DFT results

At the r2SCAN meta-GGA level, Y4AgIn3 in P4/mmm shows an elastic constant (C11) of 91.2 GPa, an elastic constant (C12) of 44.2 GPa, an elastic constant (C13) of 55.7 GPa, an elastic constant (C33) of 87.6 GPa, an elastic constant (C44) of 45.2 GPa and an elastic constant (C66) of 44.4 GPa.